When an In3Au electrode on a-ZrO2 is calculated with DFT-r2SCAN (remark: a learned potential made the glass), the Φ_m of the separated electrode is 3.949 eV and the work of adhesion W_ad for rigid separation is 0.442 J m⁻².
When a crystalline Zr3HfN4 electrode on a-ZrO2, with 4.5 O/nm² at the interface is calculated with DFT-r2SCAN (remark: a learned potential made the glass), the Φ_m of the separated electrode is 5.434 eV.